Interstitial H (charge +1; 4.3 Å into the amorphous SiO2 from the interface; nearest its centre are H at 0.0 Å, O at 1.0 Å and O at 2.0 Å) in a stack of SiO$_{2}$/Si(110) interface was studied in PBEsol on HSE06 geometries (remark: atoms' shifts narrowly missed their lab check; one small model of the interface), where its change in initial-state Si 2p binding energy caused by the defect at one atom 2.8 Å from its centre equals 0.75 eV, its change in initial-state O 1s binding energy caused by the defect at one atom 2.8 Å from its centre equals 1.04 eV, its change in initial-state O 1s binding energy caused by the defect at one atom 3.0 Å from its centre equals 0.98 eV, its change in initial-state Si 2p binding energy caused by the defect at one atom 3.2 Å from its centre equals 0.75 eV, its defect-induced O 1s core-level binding energy shift (initial-state approximation, single atom at 3.3 Å from the defect centre, lower-valued of 2 groups there) equals 0.69 eV and its defect-induced O 1s BE shift without final-state effects (one atom 3.3 Å from the defect center, higher signed value of the 2 site types there) equals 0.94 eV.